## CaInAs (P6₃/mmc, hexagonal)
DFT (LDA) results
E_f: -0.55 eV atom⁻¹

## Ni4Si3Ge (Pm)
LAK results
remark: doubtful: the k-mesh, or the interpolation on it, may be too coarse
near-Fermi-level density of states (DOS, window half-width ≈ 0.2 eV): 0.251 states/eV per atom

## As₄S₃Te₃ (Immm, orthorhombic)
DFT (LDA) results
density: 5.938 g/cm³
nearest-neighbor distance averaged over all atoms: 2.701 Å
a-axis lattice constant: 4.085 Å
b-axis length: 5.602 Å
lattice constant c: 19.03 Å
average distance from the As site to its 6 nearest neighbors: 2.791 Å

## WMoTe₄, 2D form
DFT (PBE) results
ionization potential: 4.78 eV

## Bi3SbTe6, sheet, -2.4% biaxial strain in its plane
PET-OMat-S (machine-learned potential) results
energy difference ΔE with respect to the unstrained lattice: 7.658 meV atom⁻¹
mean in-plane stress (σxx + σyy)/2 (negative in compression): -1.576 N/m

## BiSb₃S₆ (R3m, rhombohedral)
PBE+D3(BJ) results
remark: doubtful: the gap is so narrow that the bands may be inverted
hole effective mass (harmonic mean over directions): 0.298 m_e

## WTa₂ (P-3m1, trigonal)
PET-OMat-S (machine-learned potential) results
E_f: -0.06 eV atom⁻¹

## Cs₃Tl₂Cl₅ (P4/mmm, tetragonal)
DFT (PBEsol) results
hole effective mass (harmonic mean over directions): 2.317 m_e